compound & space group & system & functional & remark & result \\
\hline
diamond cubic Si & Fd-3m & As on Si's site next to interstitial Si, charge +1, C1 but nearly Cs symmetry, atom: the defect's Si, with 6 Si and 1 As as neighbours & RPBE at r²SCAN's lattice & the structure may be metastable in r2SCAN; further local modes may be missing & highest single-atom vibrational wavenumber in a 64-site cell with one k-point and all other atoms frozen 348 cm^-1 \\
4H-silicon carbide & No. 186 & F$_{\mathrm{C}}$-P$_{\mathrm{C}}$ associate, 4H polytype, charge +1, C1 symmetry, atom: the defect's F, with 1 Si as neighbours & HSE06 at r²SCAN's lattice & - & highest local vibrational mode (LVM) frequency with only this atom allowed to move 602 cm^-1 \\